Calculated properties

Within LAK, CoPtCu intermetallic [P3m1, trigonal] (under biaxial strain of -0.8% in the (0001) plane) is found to have a net magnetic moment μ of 0.8 μB/atom.
BiNi2GaO6 [R3] was studied in PBE+U, where its net magnetic moment μ equals 0.0 μB/atom.